According to r2SCAN meta-GGA, tetragonal Ta5Ge3 (I4/mcm) (at 600 K) (remark: metallic, and in good metals electrons carry most of the heat; by r2SCAN, their part is 22 W/(m K) at 300 K; the lattice part leaves out scattering by electrons, so may be too high) has a lattice thermal conductivity along the a axis of 4.8 W/m·K, a lattice thermal conductivity along the b axis of 4.8 W/m·K and a lattice thermal conductivity along the c axis of 3.8 W/m·K.